* α-cristobalite SiO2(101) with 4.9 single silanols per nm², ordered monolayer of the aminosilane C15H35NSi (O-H* + R-SiMe2(NMe2) → O-SiMe2R* + HNMe2, R = undecyl), 2.45 molecules per nm², 2 per cell: rev-vdW-DF2 (remark: this kind of calculation missed its lab check; such changes were mostly too negative) work function shift ΔΦ on coating (vacuum-level step, excluding band bending) -0.74 eV
* adsorbate-free Cu2O(111), ordered monolayer of the phosphonic acid C10H6F17O3P (R-PO(OH)2 → RPO3H* + H*, R = 1H,1H,2H,2H-perfluorodecyl, H* on a surface anion), 2.15 molecules per square nanometre, with 2 in the computational cell: rev-vdW-DF2 (remark: this kind of calculation missed its lab check; such changes were mostly too negative; a non-stoichiometric surface may be more stable; a proton has passed between the heads, so the equation gives their average form; includes a rearrangement of the surface) work function shift ΔΦ on coating (vacuum-level step, excluding band bending) 0.20 eV
* bare anatase TiO2(101) slab, ordered monolayer of the phosphonic acid C12H27O3P (R-PO(OH)2 → RPO3H* + H*, R = dodecyl, H* on a surface anion), 5.17 molecules per square nanometre, with 2 in the computational cell: BEEF-vdW on rev-vdW-DF2 geometries (remark: this kind of calculation missed its lab check; such changes were mostly too negative; protons moved, so the layer isn't quite the equation's product) work function shift ΔΦ on coating (vacuum-level step, excluding band bending) -1.38 eV
* clean W(110) single-crystal surface, ordered monolayer of the phosphonic acid C8H19O3P (R-PO(OH)2 → RPO3H* + ½ H2, R = octyl), 4.72 molecules per square nanometre, with 1 in the computational cell: BEEF-vdW on rev-vdW-DF2 geometries (remark: this kind of calculation missed its lab check; such changes were mostly too negative) work function shift relative to the uncoated surface -3.03 eV
* clean Co(0001) single-crystal surface, ordered monolayer of the carboxylic acid C7H6O2 (R-COOH → RCOO* + ½ H2, R = phenyl), 4.76 molecules per square nanometre, with 2 in the computational cell: optB88-vdW on rev-vdW-DF2 geometries (remark: this kind of calculation missed its lab check; such changes were mostly too negative; noisy by about 0.05 eV) work function shift relative to the uncoated surface -1.71 eV
* clean monoclinic HfO2(-111), ordered monolayer of the carboxylic acid C19H38O2 (R-COOH → RCOO* + H*, R = octadecyl, H* on a surface anion), 2.29 molecules per square nanometre, with 1 in the computational cell: optB88-vdW on rev-vdW-DF2 geometries (remark: this kind of calculation missed its lab check; such changes were mostly too negative) work function shift ΔΦ on coating (vacuum-level step, excluding band bending) -1.43 eV
* clean Ru(0001) single-crystal surface, ordered monolayer of the thiol C11H24S (R-SH → RS* + ½ H2, R = undecyl), 4.54 molecules per square nanometre, with 2 in the computational cell: r²SCAN+rVV10 on rev-vdW-DF2 geometries (remark: this kind of calculation missed its lab check; such changes were mostly too negative) work function shift relative to the uncoated surface -2.32 eV
* bare Cu(111), ordered monolayer of the thiol C6H6S (R-SH → RS* + ½ H2, R = phenyl), 3.64 molecules per nm², 1 per cell: optB88-vdW on rev-vdW-DF2 geometries (remark: this kind of calculation missed its lab check; without the metal adatoms that real thiolates bind; such changes were mostly too negative; noisy by about 0.05 eV) work function shift relative to the uncoated surface -0.92 eV